First-principles data

ωB97X-D3(BJ) predicts that the reactant complex of the gas-phase silylation RhCl3 + Si2H6 → Rh(SiH3)Cl2 + SiH3Cl (singlet) has a Rh–Cl separation for the bond that undergoes scission in the reaction of 2.23 Å, a MBO(Rh–Cl) for the bond broken during the reaction of 1.00, a breaking Si–Si bond length of 2.29 Å, a MBO of the breaking Si–Si bond of 0.91, a r_Rh–Si (bond formed during the reaction) of 2.66 Å and a Mayer bond order (MBO) of the Rh–Si bond created during the reaction of 0.33.